| formula | space group | case | functional | remark | result |
|---|---|---|---|---|---|
| TiV2CrC4 | #160 | biaxial ε∥ = -0.75%, (0001) plane | PET-OMat-S (machine-learned potential) | - | strain energy per atom 1.776 meV atom⁻¹; avg. in-plane stress (+ = tension) -4.208 GPa |
| Sn2GeSe6 | - | nanosheet, both in-plane lattice constants changed by -1% | r2SCAN meta-GGA | - | strain energy per atom 2.496 meV atom⁻¹; mean in-plane stress (σxx + σyy)/2 (negative in compression) -0.953 N/m |
| Si2C3 | #74 | biaxial ε∥ = +0.8%, (010) plane | r²SCAN+D3(BJ) | - | strain energy per atom 2.719 meV atom⁻¹; avg. in-plane stress (+ = tension) 4.981 GPa |
| Ag4SiGeS6 | #1 | -1% uniaxial strain parallel to [100] | MACE-MPA-0 (machine-learned potential) | - | strain energy per atom 0.274 meV atom⁻¹; tension-positive uniaxial stress -0.392 GPa |
| Mn3B4 | #71 | (100) biaxial strain, ε∥ = -2.4%, ε⊥ = 0 | MACE-MPA-0 (machine-learned potential) | - | strain energy per atom 20.73 meV atom⁻¹; avg. in-plane stress (+ = tension) -19.13 GPa |
| Sc5Co | #12 | biaxial ε∥ = +0.5%, (001) plane | PET-OMat-S (machine-learned potential) | - | strain energy per atom 0.389 meV atom⁻¹; avg. in-plane stress (+ = tension) 0.568 GPa |
| MgCu4P2 | #166 | under uniaxial strain of +2% in the [11-20] direction, other dimensions fixed | SevenNet-0 (machine-learned potential) | - | strain energy per atom 2.934 meV atom⁻¹; tension-positive uniaxial stress 3.316 GPa |
| ZnGaNO | #29 | +1.5% uniaxial strain parallel to [100] | PET-OMat-S (machine-learned potential) | - | strain energy per atom 1.656 meV atom⁻¹; tension-positive uniaxial stress 2.952 GPa |
| K6AsBi | #187 | biaxial ε∥ = -1%, (10-10) plane | WC | - | strain energy per atom 0.697 meV atom⁻¹; avg. in-plane stress (+ = tension) -0.282 GPa |
| gray As | R-3m | -1% uniaxial strain along [1-100] | PET-OMAD-S+D3(BJ) (machine-learned potential) | doubtful: it relaxed to a cell whose proportions differ from the given one's by over 8% | strain energy per atom 0.582 meV atom⁻¹; tension-positive uniaxial stress -0.971 GPa |
| Y3ZrRh4 | #123 | biaxial ε∥ = -1%, (001) plane | DFT (PBEsol) | doubtful | strain energy per atom 2.785 meV atom⁻¹ |
| BaAgGa3 | #107 | sheared by +3.38% between the [001] and [100] axes | PET-OMat-S (machine-learned potential) | - | strain energy per atom 2.432 meV atom⁻¹; shear stress component 0.946 GPa |
| GaAl3P4 | #25 | biaxial ε∥ = -0.75%, (100) plane | DFT (PBEsol) | - | strain energy per atom 1.362 meV atom⁻¹; avg. in-plane stress (+ = tension) -1.359 GPa |
| La2YCu3O6 | #12 | biaxial ε∥ = +3%, (001) plane | DFT (PBEsol) | - | strain energy per atom 9.819 meV atom⁻¹; avg. in-plane stress (+ = tension) 3.285 GPa |
| WMo2Ni2 | #107 | under uniaxial strain of -2.4% in the [001] direction, other dimensions fixed | PET-MAD-S 1.6 (machine-learned potential) | - | strain energy per atom 11.45 meV atom⁻¹; tension-positive uniaxial stress -11.47 GPa |
| β-tridymite silica | #194 | sheared by +2.25% between the [11-20] and [0001] axes | r2SCAN meta-GGA | - | strain energy per atom 1.360 meV atom⁻¹; shear stress component 1.109 GPa |
| indium vanadate | #88 | sheared by +1.5% between the [100] and [001] axes | DFT (PBEsol) | - | strain energy per atom 0.216 meV atom⁻¹; shear stress component 0.450 GPa |
| trititanium aluminide | #194 | sheared by +1.8% between the [1-100] and [0001] axes | HSE06 hybrid DFT | doubtful: the cells may be in different spin or electronic states, so their differences needn't come from the stated change | strain energy per atom -0.087 meV atom⁻¹ |
| LuPt2Al2 | #129 | -2% uniaxial strain parallel to [110] | PET-OMat-S (machine-learned potential) | - | strain energy per atom 3.406 meV atom⁻¹; tension-positive uniaxial stress -3.081 GPa |
| Sn3SeTe2 | P-3m1 | -1% uniaxial strain along [0001] | DFT (PBEsol) | - | strain energy per atom 0.434 meV atom⁻¹; tension-positive uniaxial stress -0.459 GPa |
| Y2Ni4AlSi3 | #115 | biaxial ε∥ = +0.8%, (001) plane | r2SCAN meta-GGA | - | strain energy per atom 1.077 meV atom⁻¹; avg. in-plane stress (+ = tension) 1.561 GPa |
| 3R-WS2 | R3m | +1% uniaxial strain along [1-100] | r²SCAN+D3(BJ) | - | strain energy per atom 1.296 meV atom⁻¹; tension-positive uniaxial stress 2.349 GPa |
| LaPtSbO6 | #149 | (10-10) biaxial strain, ε∥ = -2.4%, ε⊥ = 0 | r2SCAN meta-GGA | - | strain energy per atom 17.84 meV atom⁻¹; avg. in-plane stress (+ = tension) -8.458 GPa |
| Ge3Sn3Si2 | #8 | (001) biaxial strain, ε∥ = +1.5%, ε⊥ = 0 | r2SCAN meta-GGA | - | strain energy per atom 4.890 meV atom⁻¹; avg. in-plane stress (+ = tension) 2.071 GPa |
| Nb2Co | #164 | biaxial ε∥ = -2%, (0001) plane | SevenNet-0 (machine-learned potential) | - | strain energy per atom 7.266 meV atom⁻¹; avg. in-plane stress (+ = tension) -3.713 GPa |
| Cs2PdS2 | #36 | biaxial ε∥ = -3.6%, (100) plane | r2SCAN meta-GGA | doubtful: two programs disagree under PBEsol | strain energy per atom 18.83 meV atom⁻¹ |
| Y3AgPd2Si2Ge | #38 | under uniaxial strain of +3% in the [100] direction, other dimensions fixed | SevenNet-0 (machine-learned potential) | - | strain energy per atom 8.123 meV atom⁻¹; tension-positive uniaxial stress 4.308 GPa |
| CoPtCu5 | #160 | biaxial ε∥ = -2.4%, (0001) plane | SevenNet-l3i5 (machine-learned potential) | - | strain energy per atom 15.88 meV atom⁻¹; avg. in-plane stress (+ = tension) -8.829 GPa |
| TiCoPtAl | #216 | under uniaxial strain of +2.4% in the [001] direction, other dimensions fixed | DFT (PBEsol) | doubtful | strain energy per atom 3.791 meV atom⁻¹ |
| Sc6RuTe2 | #189 | -0.75% uniaxial strain parallel to [1-100] | r2SCAN meta-GGA | - | strain energy per atom -1.735 meV atom⁻¹; tension-positive uniaxial stress 0.486 GPa |
| high-pressure clinoenstatite (magnesium metasilicate) | - | sheared by +3.6% between the [001] and [010] axes | r2SCAN meta-GGA | - | strain energy per atom 4.134 meV atom⁻¹; shear stress component 3.654 GPa |
| Ga6AlAs6Sb | R3m | +1.5% biaxial strain in the (11-20) plane | PET-OMat-S+D3(BJ) (machine-learned potential) | - | strain energy per atom 4.474 meV atom⁻¹; avg. in-plane stress (+ = tension) 1.974 GPa |